r2SCAN+rVV10 run on monoclinic CsRbAgP in No. 11 finished: hole effective mass at 12° from the a axis = 1.4 m0, hole effective mass along the b axis = 2.7 m0, hole effective mass at 12° from the normal to the ab plane = 4.0 m0
DFT-r2SCAN run on Sc2In3 in Fdd2 finished: ratio of absorption cross-section to particle volume for a small sphere suspended in water at wavelengths of 400 to 700 nm = 16 μm²/μm³, ratio of absorption cross-section to particle volume for a small sphere suspended in water at wavelengths of 700 to 1350 nm = 5.3 μm²/μm³